## SrCu$_2$AsSb [P4/nmm, tetragonal], (100) surface, 4.4 Å thick
HSE06 results
remark: doubtful: it includes the strain energy of another functional's geometry
surface energy σ: 0.65 J m⁻²

## GaAsO$_4$ [C222$_1$, orthorhombic], (110) surface, 5.0 Å thick
PBEsol+D3(BJ) results
CBM depth below vacuum: 4.53 eV

## CsLi2BiBr6 [R-3], Na substituting for Li, 1 in 6
DD-r²SCANH results
theoretical widest band gap in the vicinity of the Fermi level: 5.601 eV
theoretical energy gap between occupied and unoccupied states: 5.601 eV

## Ni$_3$Cu [P4/mmm, tetragonal]
r²SCAN+rVV10 results
net magnetic moment μ: 0.48 Bohr magnetons per atom

## Zr5TiSn2 [Pm]
PET-OMAD-S (machine-learned potential) results
modulus of rigidity (Hill average): 48.92 GPa
Young's modulus (Voigt–Reuss–Hill average): 126.8 GPa
highest zone-center phonon frequency of the computed cell: 210.5 cm^-1
energy relative to the composition-weighted average of Ti$_3$Sn and Zr$_3$Sn in their Pmmn forms: 15.75 meV per atom
Poisson's ratio (Voigt–Reuss–Hill average): 0.296
polycrystalline longitudinal elastic wave velocity v$_l$: 4.789 km s⁻¹

## CoIrGe$_2$ [P2$_1$, monoclinic]
SG4 results
density of electronic states g(E) within roughly 0.4 eV on either side of the Fermi level: 0.531 states/eV per atom

## KVS$_2$O$_8$ [R-3, rhombohedral], neutral Va$_{S}$ center, 36-atom simulation cell
LDA results
net spin magnetization integrated over the cell: 0.000 μB
highest spin moment of any atom: 0.000 μB

## YAgS$_2$ [C2/m, monoclinic], (001) surface, 12.2 Å thick
PBEsol results
theoretical energy gap: 0.90 eV